When a surface Si atom (bonded to 3 Si, and to N of the adsorbate; 1.5 Å below the adsorbate-free surface's top heavy atom) beside reacted NF3 (split into N (on Si) and 3 × F (on Si)) on p(2×2) asymmetric-dimer reconstruction of clean Si(100) (surface concentration Γ = 0.85 nm⁻²) is calculated with r2SCAN ΔSCF on r2SCAN+rVV10 geometries (remark: other products may be lower), the core-level Si 2p3/2 binding energy (from the vacuum level of the adsorbate-free surface, calibrated to one measured line) is 105.02 eV, the core-level Si 2p3/2 binding-energy shift (relative to the substrate's own line) is 0.77 eV, the initial-state part of the Si 2p3/2 shift (relative to the substrate's own line) is 0.63 eV and the final-state (screening) part of the Si 2p3/2 shift (relative to the substrate's own line) is 0.14 eV.